Computed values

| compound | space group | case | theory | remark | result |
|---|---|---|---|---|---|
| VPO5 | - | neutral V-on-P antisite in a sheet, 28-atom cell | HSE06 | - | geometric thickness (center to center of the outermost atoms) 2.097 Å; mean outward displacement of first-shell atoms from the defect site 0.155 Å; greatest distance moved by any host atom 0.158 Å |
| K2AgAuC4 | Pmmm | - | r²SCAN | - | effective mass of electrons 0.38 m_0 |
| Co3Cu | P4/mmm | - | PBEsol+DMFT | - | max. long-lived d moment (PM state) 0.815 μ_B; largest instantaneous d-shell magnetic moment 1.610 μ_B; quasiparticle mass enhancement 2.293 |
| orthorhombic La$_2$Cu$_2$O$_5$ | Pbam | niobium atom occupying a lanthanum lattice site (Nb$_\text{La}$), substitution level 1/8 | TM | - | average DOS within approximately ±0.4 eV of the Fermi level 0.221 states/eV per atom |
| monoclinic Pd$_8$As$_2$P (100) | C2/m | 6.7 Å thick film | HSE06 | doubtful: it includes the strain energy of another functional's geometry | surface energy σ 1.2 J/m2 |
| monoclinic AgInTeSe | P2$_1$ | - | PBEsol | - | formation enthalpy -0.3 eV per atom |
| rhombohedral IrRh$_2$NiAl$_4$ (10$\bar{1}$0) | R$\bar{3}$m | 6.0 Å thick film | r²SCAN+rVV10 | - | workfunction 4.5 eV |
| SrGaAlSe₄ | P4/nbm | (101) surface plane, thickness t = 12.0 Å | HSE06 | - | avg. NN distance r$_{NN}$ 2.465 Å; slab thickness between the outermost nuclei 11.49 Å; smallest interatomic separation 2.233 Å |
| monoclinic Hf$_4$ZrS$_8$Te$_2$ | C2/m | - | vdW-DF2 | - | average DOS within approximately ±0.4 eV of the Fermi level 0.175 states/eV per atom |
| hexagonal V$_2$NAs | P6$_3$/mmc | - | SG4 | - | average DOS within approximately ±0.4 eV of the Fermi level 0.745 states/eV per atom |
| Cu3In2 | P-3m1 | (0001) surface, 21.5 Å film | SevenNet-0 (machine-learned potential) | - | surface energy σ 0.5 J/m2 |
| orthorhombic Lu$_3$ScIn$_2$F$_{14}$ | Imm2 | - | SevenNet-0 (machine-learned potential) | - | maximum phonon frequency at Γ (simulation cell) 555.4 cm^-1; mixing enthalpy with respect to Cmmm Sc$_2$InF$_7$ and Cmmm Lu$_2$InF$_7$ 0.703 meV atom⁻¹ |